Calculated properties

Sc₃CSe in Cmcm, no. 63 was studied in r2SCAN meta-GGA, where its zz component of the C electric-field-gradient tensor in its principal axis system equals 0.55 ×10²¹ V/m², its quadrupole asymmetry parameter for carbon equals 0.75, its zz component of the Se electric-field-gradient tensor in its principal axis system equals -8.69 ×10²¹ V/m² and its quadrupole asymmetry parameter for selenium equals 0.53.
Within r2SCAN meta-GGA, CsW₂O₂F₉ in P2/c, no. 13 is found to have a zz component of the Cs electric-field-gradient tensor in its principal axis system of -2.93 ×10²¹ V/m², a quadrupole asymmetry parameter for cesium of 0.02, an abs(C_Q) for Cs of 0.243 MHz, a highest Cs NQR frequency of 0.052 MHz, a zz component of the W electric-field-gradient tensor in its principal axis system of 1.69 ×10²¹ V/m² and a quadrupole asymmetry parameter for tungsten of 0.74.
Within r2SCAN+rVV10, Sr₂ZnHfSe₅ in Cmc2₁, no. 36 is found to have a zz component of the Zn electric-field-gradient tensor in its principal axis system of 7.59 ×10²¹ V/m², a quadrupole asymmetry parameter for zinc of 0.43, an abs(C_Q) for Zn of 22.4 MHz, a highest Zn NQR frequency of 6.50 MHz, a zz component of the Hf electric-field-gradient tensor in its principal axis system of -13.5 ×10²¹ V/m² and a quadrupole asymmetry parameter for hafnium of 0.26.
Within r2SCAN+rVV10, BaAg2GeTe4 in I222 is found to have a zz component of the Ag electric-field-gradient tensor in its principal axis system of -12.2 ×10²¹ V/m², a quadrupole asymmetry parameter for silver of 0.31, a zz component of the Ba electric-field-gradient tensor in its principal axis system of -2.07 ×10²¹ V/m², a quadrupole asymmetry parameter for barium of 0.14, an abs(C_Q) for Ba of 11.8 MHz and a highest Ba NQR frequency of 5.92 MHz.
Within r2SCAN+rVV10, UIClF in R3m, no. 160 is found to have a zz component of the I electric-field-gradient tensor in its principal axis system of 6.50 ×10²¹ V/m², a quadrupole asymmetry parameter for iodine of 0.03, an abs(C_Q) for I of 108 MHz, a highest I NQR frequency of 32.4 MHz, a zz component of the Cl electric-field-gradient tensor in its principal axis system of -0.126 ×10²¹ V/m² and a quadrupole asymmetry parameter for chlorine of 0.28.
CuSeF₆ in P-1, no. 2 was studied in r2SCAN+U, where its zz component of the Cu electric-field-gradient tensor in its principal axis system equals 29.4 ×10²¹ V/m², its quadrupole asymmetry parameter for copper equals 0.06, its abs(C_Q) for Cu equals 156 MHz, its highest Cu NQR frequency equals 78.3 MHz, its zz component of the Se electric-field-gradient tensor in its principal axis system equals 6.27 ×10²¹ V/m² and its quadrupole asymmetry parameter for selenium equals 0.12.
K₂TiSnO₄ in Pmmn, no. 59 was studied in r2SCAN meta-GGA, where its zz component of the K electric-field-gradient tensor in its principal axis system equals 1.70 ×10²¹ V/m², its quadrupole asymmetry parameter for potassium equals 0.13, its abs(C_Q) for K equals 2.48 MHz, its highest K NQR frequency equals 1.24 MHz, its zz component of the Ti electric-field-gradient tensor in its principal axis system equals -4.85 ×10²¹ V/m² and its quadrupole asymmetry parameter for titanium equals 0.17.
cubic perovskite lanthanum gallate was studied in r2SCAN meta-GGA, where its zz component of the La electric-field-gradient tensor in its principal axis system equals 0.00 ×10²¹ V/m², its zz component of the Ga electric-field-gradient tensor in its principal axis system equals 0.00 ×10²¹ V/m², its zz component of the O electric-field-gradient tensor in its principal axis system equals 4.04 ×10²¹ V/m², its quadrupole asymmetry parameter for oxygen equals 0.00, its abs(C_Q) for O equals 2.50 MHz and its highest O NQR frequency equals 0.750 MHz.
Mg4Se3S in Pmn21 was studied in r2SCAN+rVV10, where its zz component of the S electric-field-gradient tensor in its principal axis system equals -0.29 ×10²¹ V/m², its quadrupole asymmetry parameter for sulfur equals 0.76, its abs(C_Q) for S equals 0.486 MHz and its highest S NQR frequency equals 0.265 MHz.
ScCrO₄ in C222₁, no. 20 was studied in r2SCAN+U, where its zz component of the Sc electric-field-gradient tensor in its principal axis system equals 2.39 ×10²¹ V/m², its quadrupole asymmetry parameter for scandium equals 0.45, its abs(C_Q) for Sc equals 12.7 MHz, its highest Sc NQR frequency equals 2.67 MHz, its zz component of the Cr electric-field-gradient tensor in its principal axis system equals 7.63 ×10²¹ V/m² and its quadrupole asymmetry parameter for chromium equals 0.43.
CaRhAs in I41md was studied in r2SCAN meta-GGA, where its zz component of the Ca electric-field-gradient tensor in its principal axis system equals 0.78 ×10²¹ V/m², its quadrupole asymmetry parameter for calcium equals 0.99, its abs(C_Q) for Ca equals 0.772 MHz, its highest Ca NQR frequency equals 0.148 MHz, its zz component of the Rh electric-field-gradient tensor in its principal axis system equals -5.38 ×10²¹ V/m² and its quadrupole asymmetry parameter for rhodium equals 0.20.
Within r2SCAN+rVV10, SrLaPd₂Sb₂ in P6₃/mmc, no. 194 is found to have a zz component of the Sr electric-field-gradient tensor in its principal axis system of -2.49 ×10²¹ V/m², a quadrupole asymmetry parameter for strontium of 0.00, an abs(C_Q) for Sr of 18.4 MHz, a highest Sr NQR frequency of 3.07 MHz, a zz component of the Pd electric-field-gradient tensor in its principal axis system of 8.54 ×10²¹ V/m² and a quadrupole asymmetry parameter for palladium of 0.00.
Within r2SCAN meta-GGA, η-Zr₃V₃N is found to have a zz component of the Zr electric-field-gradient tensor in its principal axis system of -8.00 ×10²¹ V/m², a quadrupole asymmetry parameter for zirconium of 0.48, an abs(C_Q) for Zr of 34.1 MHz, a highest Zr NQR frequency of 9.81 MHz, a zz component of the N electric-field-gradient tensor in its principal axis system of 0.41 ×10²¹ V/m² and a quadrupole asymmetry parameter for nitrogen of 0.59.
Within r2SCAN meta-GGA, HfZr2Pd5 in Pbam is found to have a zz component of the Hf electric-field-gradient tensor in its principal axis system of -16.7 ×10²¹ V/m², a quadrupole asymmetry parameter for hafnium of 0.66, an abs(C_Q) for Hf of 1364 MHz, a highest Hf NQR frequency of 279 MHz, a zz component of the Zr electric-field-gradient tensor in its principal axis system of 3.40 ×10²¹ V/m² and a quadrupole asymmetry parameter for zirconium of 0.07.
TlInPaBr₆ in P-31c, no. 163 was studied in r2SCAN+rVV10, where its zz component of the Tl electric-field-gradient tensor in its principal axis system equals 5.08 ×10²¹ V/m², its quadrupole asymmetry parameter for thallium equals 0.00, its zz component of the In electric-field-gradient tensor in its principal axis system equals 1.72 ×10²¹ V/m², its quadrupole asymmetry parameter for indium equals 0.00, its abs(C_Q) for In equals 32.2 MHz and its highest In NQR frequency equals 5.36 MHz.
Within r2SCAN meta-GGA, Sc5MgPd4 in P4/mmm is found to have a zz component of the Mg electric-field-gradient tensor in its principal axis system of -0.17 ×10²¹ V/m², a quadrupole asymmetry parameter for magnesium of 0.00, an abs(C_Q) for Mg of 0.830 MHz and a highest Mg NQR frequency of 0.249 MHz.
Within r2SCAN meta-GGA, Sr₃Pd₄Zn₂ in C2/m, no. 12 is found to have a zz component of the Zn electric-field-gradient tensor in its principal axis system of 3.38 ×10²¹ V/m², a quadrupole asymmetry parameter for zinc of 0.21, an abs(C_Q) for Zn of 9.97 MHz and a highest Zn NQR frequency of 2.97 MHz.
C₁₂H₈N₂O₄Pd in P2₁/c, no. 14 was studied in r2SCAN+rVV10, where its zz component of the N electric-field-gradient tensor in its principal axis system equals -4.29 ×10²¹ V/m², its quadrupole asymmetry parameter for nitrogen equals 0.09, its abs(C_Q) for N equals 2.12 MHz and its highest N NQR frequency equals 1.64 MHz.
CsLiMnS2 in I-4m2 was studied in r2SCAN meta-GGA, where its zz component of the Cs electric-field-gradient tensor in its principal axis system equals -3.90 ×10²¹ V/m², its quadrupole asymmetry parameter for cesium equals 0.00, its abs(C_Q) for Cs equals 0.324 MHz, its highest Cs NQR frequency equals 0.069 MHz, its zz component of the Li electric-field-gradient tensor in its principal axis system equals 0.019 ×10²¹ V/m² and its quadrupole asymmetry parameter for lithium equals 0.01.
Within r2SCAN meta-GGA, ThGeSe in I4/mmm, no. 139 is found to have a zz component of the Th electric-field-gradient tensor in its principal axis system of 3.54 ×10²¹ V/m², a quadrupole asymmetry parameter for thorium of 0.00, an abs(C_Q) for Th of 266 MHz, a highest Th NQR frequency of 79.8 MHz, a zz component of the Ge electric-field-gradient tensor in its principal axis system of -20.9 ×10²¹ V/m² and a quadrupole asymmetry parameter for germanium of 0.60.
Within r2SCAN meta-GGA, Y₄FeZn in C2/c, no. 15 is found to have a zz component of the Fe electric-field-gradient tensor in its principal axis system of -2.71 ×10²¹ V/m², a quadrupole asymmetry parameter for iron of 0.39, a zz component of the Zn electric-field-gradient tensor in its principal axis system of 2.21 ×10²¹ V/m², a quadrupole asymmetry parameter for zinc of 0.81, an abs(C_Q) for Zn of 6.52 MHz and a highest Zn NQR frequency of 1.78 MHz.
La3GaTe2 in Fddd was studied in r2SCAN+rVV10, where its zz component of the Ga electric-field-gradient tensor in its principal axis system equals 0.88 ×10²¹ V/m², its quadrupole asymmetry parameter for gallium equals 0.78, its abs(C_Q) for Ga equals 3.66 MHz and its highest Ga NQR frequency equals 2.01 MHz.
Within r2SCAN meta-GGA, HT-TbTiGe is found to have a zz component of the Ti electric-field-gradient tensor in its principal axis system of 0.13 ×10²¹ V/m², a quadrupole asymmetry parameter for titanium of 0.44, an abs(C_Q) for Ti of 0.753 MHz, a highest Ti NQR frequency of 0.158 MHz, a zz component of the Ge electric-field-gradient tensor in its principal axis system of 0.38 ×10²¹ V/m² and a quadrupole asymmetry parameter for germanium of 0.00.
Rb2ThI2Cl4 in I4/mmm was studied in r2SCAN+rVV10, where its zz component of the Rb electric-field-gradient tensor in its principal axis system equals 1.50 ×10²¹ V/m², its quadrupole asymmetry parameter for rubidium equals 0.00, its abs(C_Q) for Rb equals 4.84 MHz, its highest Rb NQR frequency equals 2.42 MHz, its zz component of the Th electric-field-gradient tensor in its principal axis system equals 28.4 ×10²¹ V/m² and its quadrupole asymmetry parameter for thorium equals 0.00.
Within r2SCAN meta-GGA, CuZnP in C2, no. 5 is found to have a zz component of the Cu electric-field-gradient tensor in its principal axis system of 4.65 ×10²¹ V/m², a quadrupole asymmetry parameter for copper of 0.54, an abs(C_Q) for Cu of 24.8 MHz, a highest Cu NQR frequency of 13.0 MHz, a zz component of the Zn electric-field-gradient tensor in its principal axis system of -3.81 ×10²¹ V/m² and a quadrupole asymmetry parameter for zinc of 0.44.
Sr₂HfS₄ in P2₁/m, no. 11 was studied in r2SCAN+rVV10, where its zz component of the Hf electric-field-gradient tensor in its principal axis system equals 13.8 ×10²¹ V/m², its quadrupole asymmetry parameter for hafnium equals 0.46, its abs(C_Q) for Hf equals 1129 MHz and its highest Hf NQR frequency equals 236 MHz.
Within r2SCAN meta-GGA, Y₅Zn₂Bi in I4/mcm, no. 140 is found to have a zz component of the Zn electric-field-gradient tensor in its principal axis system of -4.80 ×10²¹ V/m², a quadrupole asymmetry parameter for zinc of 0.33, an abs(C_Q) for Zn of 14.2 MHz, a highest Zn NQR frequency of 4.17 MHz, a zz component of the Bi electric-field-gradient tensor in its principal axis system of -16.9 ×10²¹ V/m² and a quadrupole asymmetry parameter for bismuth of 0.00.
Ti₂VGaC in P4/mmm, no. 123 was studied in r2SCAN meta-GGA, where its zz component of the C electric-field-gradient tensor in its principal axis system equals -0.70 ×10²¹ V/m² and its quadrupole asymmetry parameter for carbon equals 0.00.
Within r2SCAN meta-GGA, Y2PdPt4Si3 in P-4m2 is found to have a zz component of the Y electric-field-gradient tensor in its principal axis system of 4.10 ×10²¹ V/m², a quadrupole asymmetry parameter for yttrium of 0.05, a zz component of the Pd electric-field-gradient tensor in its principal axis system of 1.19 ×10²¹ V/m², a quadrupole asymmetry parameter for palladium of 0.00, an abs(C_Q) for Pd of 18.9 MHz and a highest Pd NQR frequency of 5.68 MHz.
Within r2SCAN+U, Cu₂CoFe₃(PO₄)₆ in P1, no. 1 is found to have a zz component of the Co electric-field-gradient tensor in its principal axis system of 17.8 ×10²¹ V/m², a quadrupole asymmetry parameter for cobalt of 0.34, an abs(C_Q) for Co of 181 MHz and a highest Co NQR frequency of 38.4 MHz.
Tl₂AsF₅ in Cmcm, no. 63 was studied in r2SCAN+rVV10, where its zz component of the As electric-field-gradient tensor in its principal axis system equals -18.8 ×10²¹ V/m², its quadrupole asymmetry parameter for arsenic equals 0.04, its abs(C_Q) for As equals 141 MHz and its highest As NQR frequency equals 70.7 MHz.
Within r2SCAN meta-GGA, Ca₂NiIr₄Ge₃ in P-4m2, no. 115 is found to have a zz component of the Ca electric-field-gradient tensor in its principal axis system of -0.80 ×10²¹ V/m², a quadrupole asymmetry parameter for calcium of 0.74, an abs(C_Q) for Ca of 0.791 MHz, a highest Ca NQR frequency of 0.160 MHz, a zz component of the Ni electric-field-gradient tensor in its principal axis system of 1.27 ×10²¹ V/m² and a quadrupole asymmetry parameter for nickel of 0.00.